Computed values

Zn2Hg2CdTe5(0 1 0) (space group R3m), thickness t = 8.9 Å; r2SCAN+SOC (remark: doubtful: it includes the strain energy of another functional's geometry); surface energy 0.2 J/m²
MnCa5Se6 (space group C2/m); r2SCAN0; calculated widest gap near the Fermi level 3.854 eV; calculated gap between filled and empty levels 3.854 eV; largest spin moment on one atom 4.742 μB